First-principles data

| formula | method | remark | tungsten vacancy migration barrier in the [001] direction [eV] | tungsten vacancy migration barrier in the [1$\bar{5}$0] direction [eV] | E$_{m}$ of the W self-interstitial along [001] [eV] |
|---|---|---|---|---|---|
| W self-diffusion along the Σ13 (510)[001] symmetric tilt grain boundary in bcc W | DFT (PBEsol) | the same calculation in r2SCAN missed its lab check; a lower path may exist | 1.22 | 3.19 | 0.91 |